Computed values

SevenNet-l3i5 (machine-learned potential) gives MoCo₅RhGa (space group Pmmm, orthorhombic) a volume of 12.2 Å³/atom.
HSE06 predicts that YTeO (space group Cmce, orthorhombic) has a volume of 20.6 Å³/atom.
PBEsol predicts that LiZrPtGa (space group F-43m) (+3% biaxial strain in the (001) plane) has a volume of 15.8 Å³/atom.
MACE-MPA-0 (machine-learned potential) gives MgSn5 (space group P-6m2) a volume of 26.6 Å³/atom.